Calculated properties

Calculations on Pb3Ti4SnW4O24 [P1] with G0W0 with spin-orbit coupling yield a calculated band gap of 3.25 eV.